{"formula": "CoPd2Pt", "sg": "R3m, #160", "xc": "PET-OMat-S (machine-learned potential)", "V/N [Å³/atom]": 14.4}
{"formula": "Mn2Co4PbSb", "sg": "P4/mmm, #123", "xc": "r²SCAN", "V/N [Å³/atom]": 13.6}
{"formula": "Ag3BiO4", "sg": "P-43n, #218", "xc": "GGA-PBEsol", "V/N [Å³/atom]": 14.1}
{"formula": "Cd2SnSe3S", "sg": "Cm, #8", "xc": "r²SCAN", "V/N [Å³/atom]": 29.2}
{"formula": "YGaO3", "sg": "R-3c", "xc": "LDA", "V/N [Å³/atom]": 10.7}
{"formula": "YIr3Al2", "sg": "P6/mmm, #191", "xc": "GGA-PBEsol", "V/N [Å³/atom]": 16.7}
{"formula": "Al3GaN3P", "sg": "Pm, #6", "xc": "SevenNet-l3i5 (machine-learned potential)", "V/N [Å³/atom]": 12.8}
{"formula": "HgAlGaTe2Se2", "sg": "P1, #1", "xc": "PET-OMAD-S (machine-learned potential)", "V/N [Å³/atom]": 28.5}
{"formula": "RbKCa2Sb2", "sg": "P4mm, #99", "xc": "GGA-PBEsol", "V/N [Å³/atom]": 38.7}
{"formula": "Mg4Hf2Ti2P3N5", "sg": "P1, #1", "xc": "r²SCAN", "V/N [Å³/atom]": 14.5}
{"formula": "Al4Se4TeS", "sg": "Pmm2, #25", "xc": "HSE06", "V/N [Å³/atom]": 28.1}
{"formula": "Pd5Ni2", "sg": "I4/mmm, #139", "xc": "GGA-PBEsol", "V/N [Å³/atom]": 13.4}
{"formula": "Hg5Se2Te3", "sg": "Imm2, #44", "xc": "Stillinger-Weber (force field)", "V/N [Å³/atom]": 31.4}
{"formula": "Fr5Br2I3", "sg": "C2/m, #12", "xc": "HSE06", "V/N [Å³/atom]": 58.7}
{"formula": "BaSr2CaS4", "sg": "Cmmm, #65", "xc": "WC", "V/N [Å³/atom]": 26.9}
{"formula": "Na3GaH6", "sg": "Fm-3m, #225", "xc": "r²SCAN+D3(BJ)", "V/N [Å³/atom]": 11.3}
{"formula": "Cu2CdGeSTe3", "sg": "Cm", "xc": "r²SCAN", "V/N [Å³/atom]": 26.2}
{"formula": "Fe4Ir", "sg": "I4/m, #87", "xc": "GGA-PBEsol", "V/N [Å³/atom]": 11.8}
{"formula": "Ti3Ni4Bi4", "sg": "I-42m, #121", "xc": "SevenNet-0+D3(BJ) (machine-learned potential)", "V/N [Å³/atom]": 19.3}
{"formula": "ScZrBi", "sg": "P4/nmm, #129", "xc": "GGA-PBEsol", "V/N [Å³/atom]": 23.6}
{"formula": "Sc4Pt3Sn", "sg": "Pmm2, #25", "xc": "GGA-PBEsol", "V/N [Å³/atom]": 19.2}
{"formula": "In2AlGa3Se6", "sg": "Cm", "xc": "rev-vdW-DF2", "V/N [Å³/atom]": 26.6}
{"formula": "CaP2", "sg": "P21/m", "xc": "r²SCAN", "V/N [Å³/atom]": 20.4}
{"formula": "SrSn2O3", "sg": "Cmcm, #63", "xc": "SCAN", "V/N [Å³/atom]": 18.7}
{"formula": "Mn3Sn2", "sg": "R-3m, #166", "xc": "r²SCAN", "remark": "not the ground state; doubtful", "V/N [Å³/atom]": 19.1}
{"formula": "AlSe", "sg": "Cmcm, #63", "xc": "rev-vdW-DF2", "V/N [Å³/atom]": 25.2}
{"formula": "LaNi2In", "sg": "P63/mmc, #194", "xc": "PET-OMat-S (machine-learned potential)", "V/N [Å³/atom]": 20.1}
{"formula": "Cd2Hg2ZnTe5", "sg": "I-4m2, #119", "xc": "r²SCAN", "V/N [Å³/atom]": 33.9}
{"formula": "Mo2CuAl3", "sg": "P63/mmc, #194", "xc": "PET-OMat-S (machine-learned potential)", "V/N [Å³/atom]": 14.3}
{"formula": "FePt2Ni6", "sg": "C2/m, #12", "xc": "r²SCAN", "V/N [Å³/atom]": 11.9}
{"formula": "Cd2ZnS3", "sg": "Cm, #8", "xc": "Stillinger-Weber (force field)", "V/N [Å³/atom]": 23.0}
{"formula": "Co3PtNi3", "sg": "P63/m", "xc": "r²SCAN+rVV10", "V/N [Å³/atom]": 11.3}